DFT results

compound  space group  theory  result
CrLi4O6Rh  P1  r2SCAN+U  mean Bader effective charge Q_B of Li 0.90 e; mean Bader effective charge Q_B of Cr 2.03 e; mean Bader effective charge Q_B of Rh 1.59 e; mean Bader effective charge Q_B of O -1.21 e
orthorhombic Y2Mo3O12  Pbcn  DFT-r2SCAN  occupation n_4d per Y atom 1.0; barycentre of the filled part of the Y 4d band referenced to the valence band edge E_v -2.31 eV; occupation n_4d per Mo atom 3.4; barycentre of the filled part of the Mo 4d band referenced to the valence band edge E_v -3.29 eV; occupation n_2p per O atom 4.8; barycentre of the filled part of the O 2p band referenced to the valence band edge E_v -1.57 eV
FO4STl3  P-43m  DFT-r2SCAN  occupation n_6s per Tl atom 1.8; barycentre of the filled part of the Tl 6s band referenced to the valence band edge E_v -2.94 eV; occupation n_6p per Tl atom 0.5; barycentre of the filled part of the Tl 6p band referenced to the valence band edge E_v -3.77 eV; occupation n_3p per S atom 1.2; barycentre of the filled part of the S 3p band referenced to the valence band edge E_v -6.47 eV
Cm2CF2  P-3m1  DFT-r2SCAN  density of states effective mass for electrons 0.92 m₀; conduction band effective density of states N_c at 300 K 2.2e+19 cm⁻³; spacing of the two lowest conduction bands in the spin channel of the CBM 0.00 eV; effective mass of a hole (m*_h) 2.0 m₀; DOS effective mass m*_DOS (holes) 6.2 m₀; effective DOS N_v (T = 300 K) 3.9e+20 cm⁻³
RhY2Zn16  R3m  DFT-r2SCAN  mean Bader effective charge Q_B of Y 1.65 e; mean Bader effective charge Q_B of Rh -0.84 e; mean Bader effective charge Q_B of Zn -0.15 e
BiCeLi2S4  P2/m  r2SCAN shifted to the HSE06 gap  long-wavelength refractive index 2.41; high-frequency dielectric constant ε_∞ 5.83; real refractive index (589 nm) 2.52; optical birefringence (λ → ∞) 0.111; birefringence at 589 nm 0.134; absorption threshold for vertical transitions at α = 1 μm⁻¹ 2.87 eV
As2VZr6  P-62m  DFT-r2SCAN  mean Bader effective charge Q_B of Zr 0.89 e; mean Bader effective charge Q_B of V -1.57 e; mean Bader effective charge Q_B of As -1.88 e
AsH2Rb  Pmmn  DFT-r2SCAN  nearest-neighbour bond length d(As–H) 1.52 Å; nearest-neighbour bond length d(Rb–H) 3.00 Å